First-principles data

YIr3B2 (space group No. 191) / r2SCAN / ρ_calc: 14.21 g/cm³ / E_compound − E_competing phases: 12 meV per atom / cohesive energy of the solid: 7.05 eV per atom / density of states at the Fermi energy: 0.30 per eV per atom
CsYZr3N5 (space group No. 186) / r²SCAN+rVV10 / ρ_calc: 6.46 g/cm³ / E_compound − E_competing phases: 36 meV per atom / cohesive energy of the solid: 6.42 eV per atom / density of states at the Fermi energy: 0.13 per eV per atom
Rb2ZnSnTe4 (space group No. 121) / r²SCAN+rVV10 / ρ_calc: 5.19 g/cm³ / E_compound − E_competing phases: -11 meV per atom / cohesive energy of the solid: 2.88 eV per atom
ilmenite-type potassium metaantimonate / vdW-DF3-opt2 / ρ_calc: 4.47 g/cm³ / E_compound − E_competing phases: -84 meV per atom
alpha-molybdenum disilicide (space group No. 139) / PBE / ρ_calc: 6.20 g/cm³ / cohesive energy of the solid: 5.64 eV per atom / density of states at the Fermi energy: 0.08 per eV per atom [expt.: density = 6260 kg/m³ (C11b)]
LaIr2Si2 (space group I4/mmm) / r2SCAN / ρ_calc: 10.90 g/cm³ / E_compound − E_competing phases: -87 meV per atom / cohesive energy of the solid: 6.63 eV per atom / density of states at the Fermi energy: 0.31 per eV per atom
Cs3S5 (space group No. 1) / r²SCAN+rVV10 / ρ_calc: 3.42 g/cm³ / cohesive energy of the solid: 3.15 eV per atom
YPt2Si2 (space group P4/nmm) / r2SCAN / ρ_calc: 10.37 g/cm³ / E_compound − E_competing phases: -63 meV per atom / cohesive energy of the solid: 6.13 eV per atom / density of states at the Fermi energy: 0.44 per eV per atom
ThRuGa2 (space group No. 63) / r2SCAN / ρ_calc: 10.11 g/cm³ / cohesive energy of the solid: 5.08 eV per atom / density of states at the Fermi energy: 0.47 per eV per atom
half-Heusler titanium cobalt antimonide / r²SCAN+rVV10 / ρ_calc: 7.64 g/cm³ / E_compound − E_competing phases: -284 meV per atom / cohesive energy of the solid: 4.90 eV per atom
ThGe(PO4)2 (space group Pc), no spin / r2SCAN / ρ_calc: 5.28 g/cm³ / cohesive energy of the solid: 5.94 eV per atom
potassium tetrafluorozincate (space group No. 139) / r2SCAN / ρ_calc: 3.41 g/cm³ / E_compound − E_competing phases: -5 meV per atom / cohesive energy of the solid: 3.83 eV per atom